Calculated properties

clean α-Al2O3(0001) surface, surface Al atom (bonded to 3 O and H; 0.3 Å above the adsorbate-free surface's top heavy atom) beside intact adsorbed SiHMe3, 0.73 nm⁻² coverage
functional: r²SCAN ΔSCF on r²SCAN+rVV10 geometries
remark: its lab check passed, but had no case like this; its calibration, in a metal, may not carry over; at best metastable, as a reacted form is lower
BE(Al 2p3/2) relative to E_vac of the surface prior to adsorption (single-line experimental calibration): 78.55 eV